First-principles data

Calculations on Sn6Ge2Te5Se3 (Immm, #71) with DFT-r2SCAN (remark: doubtful: the cell and its end members may not have kept one structure) yield an energy of mixing from Sn3GeTe4 and Sn3GeSe4 in the P4/mmm structure of 13.65 meV/atom.